compound, case, method, remark, "infrared band strength per cell, summed over the two in-plane axes [km/mol]"
a-SiO2 surface at a coverage of 4.1 OH/nm², "band of the antisymmetric C-H stretch of CH3 bonded to N (the 3rd highest in wavenumber of 3 such; one mode per cell) at the reacting site before the step O-H* + (O)2Hf(NEtMe)2* → (O)3Hf(NEtMe)* + HNEtMe (earlier: Hf(NEtMe)4 binds at O-H and loses NEtMe as HNEtMe, then the grafted group loses NEtMe as HNEtMe to another O-H), slab model with a cell area of 1.5 nm²", DFT (PBEsol), "not checked against measurements; one small patch, and a learned potential made the glass; rough, from few k-points", 31